Computed values

r²SCAN predicts that Ni diffusion via vacancies in MoN in Pnma (substituting for Mo, with an Mo vacancy partner, cell setting b < c < a) (remark: this method missed its lab check; the perfect host can distort, which makes this less sure) has an activation energy of diffusion at a fixed vacancy concentration of 2.12 eV.

PBEsol on r²SCAN geometries predicts that Co diffusion via vacancies in NV in P-6m2 (on the V sublattice, in a pair with one V vacancy) (remark: the same calculation in r2SCAN missed its lab check) has an activation energy of diffusion at a fixed vacancy concentration of 2.14 eV.

r²SCAN predicts that Ni diffusion via vacancies in Al3Sc in Pm-3m (substitutional on the Al site, paired with V_Al) (remark: this method missed its lab check) has an activation energy of diffusion at a fixed vacancy concentration of 1.31 eV.

RPBE on r²SCAN geometries predicts that Mn diffusion via vacancies in AlN2Ti in I41/amd (alloy with ordered site occupancy, diffusing atom at a N lattice site, forming a pair with a missing N atom) (remark: the same calculation in r2SCAN missed its lab check; a lower path may be missing) has an activation energy of diffusion at a fixed vacancy concentration of 2.14 eV.

optB86b-vdW on r²SCAN geometries gives Ni diffusion via vacancies in N3Ta4 in I4/mmm (alloy with ordered site occupancy, diffusing atom at a Ta lattice site, forming a pair with a missing Ta atom) (remark: the same calculation in r2SCAN missed its lab check) an activation energy of diffusion at a fixed vacancy concentration of 3.72 eV.

r²SCAN predicts that W migration by the vacancy mechanism in RuTi in Pm-3m (on Ru's site, paired with a vacancy of Ru) (remark: this method missed its lab check; an upper bound) has an activation energy of diffusion at a fixed vacancy concentration of 4.31 eV.

PBEsol on r²SCAN geometries predicts that Ru migration by the vacancy mechanism in WC in P-6m2 (on W's site, paired with a vacancy of W) (remark: the same calculation in r2SCAN missed its lab check) has an activation energy of diffusion at a fixed vacancy concentration of 3.93 eV.

optB86b-vdW on r²SCAN geometries predicts that Al migration by the vacancy mechanism in Ti2CN in I41/amd (an ordered alloy, on Ti's site, paired with a vacancy of Ti) (remark: the same calculation in r2SCAN missed its lab check) has an activation energy of diffusion at a fixed vacancy concentration of 4.22 eV.